Computed values

| compound | symmetry | method | gap slope with pressure [meV/GPa] | calculated gap slope with log volume [eV] | calculated least direct gap slope with log volume [eV] | hydrostatic bulk modulus [GPa] |
|---|---|---|---|---|---|---|
| Ca5Ti2N6 | P-1 | r2SCAN | 26.8 | -2.51 | -3.49 | 93.6 |